Calculated properties

Q: What does r2SCAN+rVV10 give for the reaction AsH3(g) → AsH2* + H* (dissociative adsorption; AsH2 goes to the In atom and H to the P atom) at two top atoms that face each other across a trough (bare In and bare P) on bare (110) face of InP (simulation cell of area 1.47 nm²)?
A: The length of the newly formed As–In bond in the product is 2.64 Å and the length of the newly formed H–P bond in the product is 1.41 Å.